Calculated properties

DFT-PBEsol run on SiSn (C2), (100) surface, 13.2 Å film, hydrogen-capped finished: E_vac − E_VBM = 4.65 eV
DFT-PBEsol run on Mg2ZnO3 (Ama2), (010) surface, 7.9 Å film finished: E_vac − E_VBM = 5.81 eV
DFT-PBEsol run on La₂ZnPtO₆(112̄0) (R3̄), 8.5 Å thick film finished: E_vac − E_VBM = 5.48 eV
PBEsol+SOC run on Li₄UO₅(110) (I4/m), 18.9 Å thick film finished: E_vac − E_VBM = 5.17 eV
rVV10 run on InSnSe₃ (P3̄1m), 2D form, layer number N = 1 finished: E_vac − E_VBM = 5.87 eV
HSEsol run on MgSc₂MnO₆(112̄0) (R3̄), 10.5 Å thick film finished: E_vac − E_VBM = 6.97 eV
DFT-PBEsol run on Cs₂AgCuO₄(010) (Amm2), 7.8 Å thick film finished: E_vac − E_VBM = 3.77 eV
HISS run on ScSeS(010) (P1̄), 9.6 Å thick film finished: E_vac − E_VBM = 6.57 eV
HSE06+D3(BJ) run on Ga2TeS (P63mc), sheet, 4 layers (remark: doubtful) finished: E_vac − E_VBM = 3.84 eV
DFT-PBEsol run on SrAl₂Te₄(101) (P4/nbm), 7.7 Å thick film finished: E_vac − E_VBM = 5.27 eV
DFT-HSE06 run on Rb₂PdF₆(111) (Fm3̄m), 4.9 Å thick film finished: E_vac − E_VBM = 8.52 eV
DFT-r2SCAN run on Rb2NaRhF6 (Fm-3m), (110) surface, 12.0 Å film finished: E_vac − E_VBM = 5.40 eV
SCAN+rVV10 run on ordered Hf₀.₅Zr₀.₅SSe (C2/m), 2D form, 5-layer stack finished: E_vac − E_VBM = 6.20 eV
DFT-HSE06 run on double perovskite Sr₂InReO₆(010), 11.5 Å thick film finished: E_vac − E_VBM = 4.93 eV
DFT-r2SCAN run on Ga₄N₃P(112̄0) (R3m), 5.0 Å thick film finished: E_vac − E_VBM = 5.33 eV
WC run on LuAgTe₂(100) (P4̄2₁m), 13.7 Å thick film finished: E_vac − E_VBM = 5.34 eV